Calculated properties

intermetallic Ni2Al3 in P-3m1, Si replacing Al, Al (1a) site by RPBE (remark: not checked against measurements) => formation energy above that of the most favorable Si site, at the Ni-rich extreme where the formation energy of a native defect falls to zero 0.00 eV, formation energy above that of the most favorable Si site, at the Al-rich extreme where the formation energy of a native defect falls to zero 0.06 eV, defect formation energy relative to the lowest-energy Si site, with chemical potentials halfway between their extremes 0.00 eV